Calculated properties

V2MoPd [P4/mmm], (110) surface, 10.8 Å film by PET-OMAD-S (machine-learned potential) -> E_surf 2.28 J/m²
platinum silicide [I4/mcm, tetragonal], (100) facet, 8.2 Å film by r²SCAN -> E_surf 1.29 J/m²
MgHfIr2 [P4/mmm, tetragonal], (110) facet, 9.1 Å film by LDA (remark: doubtful: it includes the strain energy of another functional's geometry) -> E_surf 2.52 J/m²
La2NiAl4Ge2 [I4/mmm, tetragonal], (101) facet, 8.3 Å film by GGA-PBEsol -> E_surf 1.26 J/m²
LaCo2Ga5 [Immm, orthorhombic], (010) facet, 13.7 Å film by r²SCAN -> E_surf 1.36 J/m²
LaCuO3 [Ama2, orthorhombic], (010) facet, 6.3 Å film by HSE -> E_surf 0.98 J/m²
Hf3IrAu2Al3 [P-62m], (10-10) surface, 17.3 Å film by r²SCAN -> E_surf 2.01 J/m²
Ti4Mo [I4/m], (101) surface, 8.7 Å film by SCAN+rVV10 (remark: doubtful: it includes the strain energy of another functional's geometry) -> E_surf 2.51 J/m²
Ti5PdSb2 [I4/mcm, tetragonal], (100) facet, 10.4 Å film by SG4 (remark: doubtful: it includes the strain energy of another functional's geometry) -> E_surf 1.70 J/m²
Rh4Ni [I4/m], (100) surface, 8.8 Å film by r2SCAN+rVV10 -> E_surf 3.24 J/m²
aluminum diboride [P6/mmm, hexagonal], (11-20) facet, 9.0 Å film by r2SCAN+D3(BJ) (remark: doubtful: it includes the strain energy of another functional's geometry) -> E_surf 2.50 J/m²
MnCo8 [I4/mmm, tetragonal], (001) facet, 6.9 Å film by HSE (remark: doubtful: it includes the strain energy of another functional's geometry) -> E_surf 1.66 J/m²
thenardite-type cadmium orthosilicate, (001) facet, 5.9 Å film by GGA-PBEsol -> E_surf 0.82 J/m²
Mn2As2O7 [C2/m], (110) surface, 5.2 Å film by PBEsol+SOC (remark: not the ground state; doubtful: it includes the strain energy of another functional's geometry) -> E_surf 0.54 J/m²
Ti2ZnGe3 [Amm2, orthorhombic], (010) facet, 7.3 Å film by SG4 (remark: doubtful: it includes the strain energy of another functional's geometry) -> E_surf 2.10 J/m²
Pd3AuIn [Cmcm, orthorhombic], (100) facet, 4.6 Å film by r²SCAN -> E_surf 1.28 J/m²
Nb2Pd [I4/mcm, tetragonal], (101) facet, 4.0 Å film by GGA-PBEsol -> E_surf 2.23 J/m²
Zr2TiN2 [C2/m], (001) surface, 11.3 Å film by HSE (remark: doubtful: it includes the strain energy of another functional's geometry) -> E_surf 2.31 J/m²
YRhIn [P-62m, hexagonal], (10-10) facet, 19.2 Å film by LDA (remark: doubtful: it includes the strain energy of another functional's geometry) -> E_surf 1.54 J/m²
AuCu4 [I4/mmm, tetragonal], (110) facet, 3.8 Å film by PET-MAD-S 1.6 (machine-learned potential) -> E_surf 1.50 J/m² [experiment: Cu0.8Au0.2 (alloy): mean surface energy 1.16 J/m² (1123 K)]
Sc3PdO [Cmcm, orthorhombic], (110) facet, 6.4 Å film by r²SCAN -> E_surf 1.41 J/m²
InAl3P3Sb [R3m, rhombohedral], (11-20) facet, 8.1 Å film by optPBE-vdW (remark: doubtful: it includes the strain energy of another functional's geometry) -> E_surf 0.72 J/m²
CaLaPd2As2 [P-3m1, trigonal], (11-20) facet, 6.4 Å film by GGA-PBEsol -> E_surf 1.31 J/m²
Co2Ag [P-3m1], (10-11) surface, 8.9 Å film by MACE-MPA-0 (machine-learned potential) -> E_surf 1.17 J/m²
In4GaAs3Sb2 [R3m], (11-20) surface, 8.7 Å film by r2SCAN+rVV10+SOC (remark: doubtful: it includes the strain energy of another functional's geometry) -> E_surf 0.54 J/m²
BaMg2Au [R3m, rhombohedral], (11-20) facet, 4.8 Å film by HISS (remark: doubtful: it includes the strain energy of another functional's geometry) -> E_surf 0.54 J/m²
Y3NiZn2Al3 [P-62m, hexagonal], (10-10) facet, 12.0 Å film by vdW-DF3-opt2 (remark: doubtful: it includes the strain energy of another functional's geometry) -> E_surf 1.46 J/m²
Cr3C [Pnma, orthorhombic], (010) facet, 13.2 Å film by GGA-PBEsol -> E_surf 3.77 J/m²
W4Pt5Cu [P4/mmm, tetragonal], (101) facet, 10.8 Å film by MACE-MPA-0 (machine-learned potential) -> E_surf 2.31 J/m²
TiNb2Zn6 [P6/mmm, hexagonal], (10-10) facet, 18.9 Å film by r²SCAN -> E_surf 1.83 J/m²
CaNbIr2Al [I-4m2, tetragonal], (100) facet, 8.3 Å film by LDA (remark: doubtful: it includes the strain energy of another functional's geometry) -> E_surf 1.81 J/m²
Ga4Se3Te3 [Cm, monoclinic], (010) facet, 8.1 Å film by HSE -> E_surf 0.27 J/m²